Calculated properties

An O atom (bonded to 1 In, 1 Ga and 1 Zn; to 2 Ga and 1 Zn without the defect; 2.72 Å from the defect) at an O vacancy holding two H (charge +2; as one H on metal and a hydroxyl; the missing O was bonded to 1 In, 1 Ga and 1 Zn; nearest metals In at 2.0 Å, Ga at 2.0 Å, Zn at 2.5 Å, Zn at 2.9 Å and Ga at 2.9 Å) in amorphous InGaZnO₄ generated with a cooling rate of 3 K/ps was studied in HSE06 on r2SCAN geometries (remark: such values missed their lab check; a learned potential made the glass), where its quadrupole coupling C_Q of ¹⁷O equals 5.63 MHz.